Computed values

Calculations on monoclinic BiLaNa2S4 (P2/m) with HSE06 (remark: doubtful) yield an electron effective mass m* of 0.38 m_0.
With LDA, we obtain for Ga5P2As2Sb (I-4m2) an electron effective mass m* of 0.03 m_0.
Calculations on orthorhombic AlGa2In3N6 (Pmm2) with PBEsol yield an electron effective mass m* of 0.08 m_0.
Calculations on BeCd2HgTe4 (I-42m) with LDA yield an electron effective mass m* of 0.08 m_0.